{"compound": "PdCu4Ge", "space_group": "C2/m", "method": "r²SCAN", "unscreened free-electron (Drude) plasma energy [eV]": 6.45, "smallest principal Drude plasma energy ħω_p [eV]": 5.93, "energy of the lowest plasmon mode [eV]": 16.01, "LSPR quality factor −ε′/ε″ (λ = 633 nm)": 0.83, "fraction of incident sunlight absorbed by an opaque specimen [%]": 29, "visible transmittance T_vis at a film thickness of 10 nm [%]": 33}
{"compound": "orthorhombic VO(SO4)·5H2O", "space_group": "#31", "method": "r2SCAN+U+rVV10", "H–O nearest-neighbor distance [Å]": 0.98, "S–O nearest-neighbor distance [Å]": 1.47, "V–O nearest-neighbor distance [Å]": 1.59}
{"compound": "tetragonal Au1 Cu1 La1 Sn2", "space_group": "#129", "method": "r²SCAN", "ratio of absorption cross-section to particle volume for a small sphere suspended in water at wavelengths of 400 to 700 nm [μm²/μm³]": 16, "ratio of absorption cross-section to particle volume for a small sphere suspended in water at wavelengths of 700 to 1350 nm [μm²/μm³]": 6.0}
{"compound": "monoclinic Ce1 P2 S7 Tl2", "space_group": "#14", "method": "r2SCAN+rVV10", "opposite-spin valence band edge below the VBM [eV]": 1.15, "spin splitting between the conduction band edges [eV]": 0.39}
{"compound": "tetragonal Co1 Fe1 P2 Zr1", "space_group": "#119", "method": "r²SCAN", "ρλ product along the least favorable axis [×10⁻¹⁶ Ω m²]": 17.2}
{"compound": "tetragonal Ga1 Ir1 Rh1 V1", "space_group": "#119", "method": "r²SCAN", "ratio of absorption cross-section to particle volume for a small sphere suspended in water at wavelengths of 400 to 700 nm [μm²/μm³]": 7.2, "ratio of absorption cross-section to particle volume for a small sphere suspended in water at wavelengths of 700 to 1350 nm [μm²/μm³]": 3.6}
{"compound": "hexagonal In4 Ni2 Sc3", "space_group": "#174", "method": "r²SCAN", "density of states at the Fermi level [per eV per atom]": 0.26}
{"compound": "monoclinic In9 Ni13", "space_group": "#12", "method": "r²SCAN", "ρλ product along the least favorable axis [×10⁻¹⁶ Ω m²]": 24.2}
{"compound": "monoclinic AgMnF4·4H2O", "space_group": "#11", "method": "r2SCAN+U+rVV10", "effective mass of electrons [m0]": 4.80}
{"compound": "Zr5GaBi3", "space_group": "P63/mcm", "method": "r²SCAN", "ratio of absorption cross-section to particle volume for a small sphere suspended in water at wavelengths of 400 to 700 nm [μm²/μm³]": 14, "ratio of absorption cross-section to particle volume for a small sphere suspended in water at wavelengths of 700 to 1350 nm [μm²/μm³]": 4.7}
{"compound": "orthorhombic Al3 Cu2 Ni1 Y1 Zr2", "space_group": "#38", "method": "r²SCAN", "4d-projected local density of states at the Fermi level per eV per yttrium atom": 0.87, "4d-projected local density of states at the Fermi level per eV per zirconium atom": 1.21, "3d-projected local density of states at the Fermi level per eV per nickel atom": 0.30, "3d-projected local density of states at the Fermi level per eV per copper atom": 0.17, "3p-projected local density of states at the Fermi level per eV per aluminum atom": 0.35}
{"compound": "Sc2Rh4GaSn", "space_group": "R-3m", "method": "r²SCAN", "3d-projected local density of states at the Fermi level per eV per scandium atom": 0.38, "4d-projected local density of states at the Fermi level per eV per rhodium atom": 0.85, "4s-projected local density of states at the Fermi level per eV per gallium atom": 0.016, "4p-projected local density of states at the Fermi level per eV per gallium atom": 0.39, "5s-projected local density of states at the Fermi level per eV per tin atom": 0.015, "5p-projected local density of states at the Fermi level per eV per tin atom": 0.62}
{"compound": "monoclinic C9H9ClO3", "space_group": "#4", "method": "r2SCAN+rVV10", "ΔE_hull [meV atom⁻¹]": 217, "cohesive energy per atom [eV/atom]": 4.89, "mass density [g/cm^3]": 1.55}
{"compound": "monoclinic Li2 O3 Pb2", "space_group": "#14", "method": "r2SCAN+rVV10", "atomic volume [Å3/atom]": 16.9}
{"compound": "monoclinic Cr1 Hf2 Na2 Te6", "space_group": "#12", "method": "r2SCAN+rVV10", "Cr–Te nearest-neighbor distance [Å]": 2.80, "Hf–Te nearest-neighbor distance [Å]": 2.86, "Na–Te nearest-neighbor distance [Å]": 3.16}
{"compound": "tetragonal Cu6 Ge2 La1", "space_group": "#123", "method": "r²SCAN", "CIELAB lightness L*": 81, "color coordinate a*": 0.00, "colour coordinate b*": 7, "chroma in the CIE L*a*b* colour space": 7}